{"compound": "amorphous Si3N4 surface with 4.3 NH2 nm⁻² and 4.3 NH nm⁻²", "system": "bis(tert-butylimido)bis(dimethylamido)molybdenum adsorbed on a full inhibitor layer of acetic acid (bound by AcOH + NH2* → C2H3O2* + NH3; 4.3 per nm²), less one molecule per cell,, lateral cell area: 1.16 nm²", "method": "transition-state theory on rev-vdW-DF2//r2SCAN+rVV10", "remark": "not checked against measurements; one patch of a glass that a learned potential made; the slab has a lower form; with estimated vibrations", "Arrhenius activation energy of molecular desorption (250 °C) [eV]": 0.72, "log10 of the rate constant of molecular desorption in s⁻¹ (150 °C)": 11.1, "log10 of the rate constant of molecular desorption in s⁻¹ (250 °C)": 12.7}
{"compound": "AlN(0001), with NH2 on three in four of the top Al atoms and NH3 on the rest, carrying the product of Ru(tmm)(CO)3 → Ru(tmm)(CO)2* + CO", "system": "H2 adsorbed, lateral cell area: 1.00 nm²", "method": "transition-state theory on ωB97M-V//r2SCAN+rVV10", "remark": "not checked against measurements; the polar slab has an unscreened field; the precursor's own reaction is doubtful", "Arrhenius activation energy of molecular desorption (250 °C) [eV]": 0.00, "log10 of the rate constant of molecular desorption in s⁻¹ (150 °C)": 12.2, "log10 of the rate constant of molecular desorption in s⁻¹ (250 °C)": 12.2, "log10 of the rate constant of molecular desorption in s⁻¹ (350 °C)": 12.2, "log10 of the rate constant of molecular desorption in s⁻¹ (450 °C)": 12.2}
{"compound": "bare W(110) surface", "system": "tetrakis(dimethylamido)hafnium adsorbed on a full inhibitor layer of butanethiol (bound by BuSH → C4H9* + S* + ½ H2; 2.7 per nm²), less one molecule per cell,, lateral cell area: 1.48 nm²", "method": "transition-state theory on r2SCAN+rVV10", "remark": "not checked against measurements; the inhibitors move aside, over an unknown barrier; with estimated vibrations", "Arrhenius activation energy of molecular desorption (250 °C) [eV]": 1.24, "log10 of the prefactor of molecular desorption in s⁻¹ (250 °C)": 23.7, "log10 of the rate constant of molecular desorption in s⁻¹ (150 °C)": 8.9, "log10 of the rate constant of molecular desorption in s⁻¹ (250 °C)": 11.7}
{"compound": "OH-terminated amorphous Ta2O5 (4.7 OH nm⁻²)", "system": "tetrakis(dimethylamido)hafnium adsorbed on a full inhibitor layer of acetic acid (bound by AcOH + OH* → C2H3O2* + H2O; 3.9 per nm²), less one molecule per cell,, lateral cell area: 1.27 nm²", "method": "transition-state theory on r2SCAN+rVV10", "remark": "not checked against measurements; one patch of a glass that a learned potential made; the slab has a lower form; with estimated vibrations", "Arrhenius activation energy of molecular desorption (250 °C) [eV]": 1.25, "log10 of the prefactor of molecular desorption in s⁻¹ (250 °C)": 23.7, "log10 of the rate constant of molecular desorption in s⁻¹ (150 °C)": 8.8, "log10 of the rate constant of molecular desorption in s⁻¹ (250 °C)": 11.7}
{"compound": "H/O/TiN(111) with a full O layer on the next-layer N sites and an H:O ratio of 1:3, H sitting on O", "system": "isopropoxodimethylaluminium adsorbed, lateral cell area: 0.93 nm²", "method": "transition-state theory on optB88-vdW//r2SCAN+rVV10", "remark": "not checked against measurements", "Arrhenius activation energy of molecular desorption (250 °C) [eV]": 0.69, "log10 of the rate constant of molecular desorption in s⁻¹ (150 °C)": 9.6, "log10 of the rate constant of molecular desorption in s⁻¹ (250 °C)": 11.2, "log10 of the rate constant of molecular desorption in s⁻¹ (350 °C)": 12.3, "log10 of the rate constant of molecular desorption in s⁻¹ (450 °C)": 13.0}
{"compound": "bare C54 TiSi2(001) surface", "system": "HfCl4 adsorbed on a full inhibitor layer of butylphosphonic acid (bound by BuPO3H2 → PC4H10O3* + H*; 3.8 per nm²), less one molecule per cell,, lateral cell area: 1.57 nm²", "method": "transition-state theory on optB88-vdW//r2SCAN+rVV10", "remark": "not checked against measurements; the slab has a lower form; with estimated vibrations", "Arrhenius activation energy of molecular desorption (250 °C) [eV]": 1.85, "log10 of the rate constant of molecular desorption in s⁻¹ (150 °C)": -4.4, "log10 of the rate constant of molecular desorption in s⁻¹ (250 °C)": -0.2, "log10 of the rate constant of molecular desorption in s⁻¹ (350 °C)": 2.7}
{"compound": "methylated a-SiO2 representing SiOCH, with surface densities of 2.8 nm⁻² for Si-CH3 and 1.4 nm⁻² for OH", "system": "bis(acetylacetonato)dicarbonylruthenium adsorbed on a full inhibitor layer of bis(dimethylamino)dimethylsilane (bound by SiMe2(NMe2)2 + H* → SiC4H12N* + C2H7N; 0.7 per nm²), lateral cell area: 1.45 nm²", "method": "transition-state theory on optB88-vdW//r2SCAN+rVV10", "remark": "not checked against measurements; one patch of a glass that a learned potential made; the slab may have a lower form; with estimated vibrations", "Arrhenius activation energy of molecular desorption (250 °C) [eV]": 0.99, "log10 of the rate constant of molecular desorption in s⁻¹ (150 °C)": 6.9, "log10 of the rate constant of molecular desorption in s⁻¹ (250 °C)": 9.1, "log10 of the rate constant of molecular desorption in s⁻¹ (350 °C)": 10.7}
{"compound": "amorphous HfO2 with 6.7 OH per nm²", "system": "(cyclopentadienyl)tris(dimethylamido)hafnium adsorbed on a full inhibitor layer of acetic acid (bound by AcOH + OH* → C2H3O2* + H2O; 6.7 per nm²), 1.19 nm² cell", "method": "transition-state theory on optB88-vdW//r2SCAN+rVV10", "remark": "not checked against measurements; one patch of a glass that a learned potential made; with estimated vibrations", "Arrhenius activation energy of molecular desorption (250 °C) [eV]": 1.06, "log10 of the rate constant of molecular desorption in s⁻¹ (150 °C)": 6.5, "log10 of the rate constant of molecular desorption in s⁻¹ (250 °C)": 8.9, "log10 of the rate constant of molecular desorption in s⁻¹ (350 °C)": 10.5}